Computed values

Compound	Functional	Remark	Log10 of the desorption rate constant in s⁻¹ (200 °C)	Log10 of the desorption rate constant in s⁻¹ (300 °C)	Log10 of the desorption rate constant in s⁻¹ (400 °C)
SiH3N(CH3)2/Mo(321) adsorption system	detailed balance with unit sticking on optB88-vdW//rev-vdW-DF2	the same calculation in rev-vdW-DF2 missed its lab check on binding energies; some starts fell apart, so it may be short-lived	-10.9	-5.7	-2.1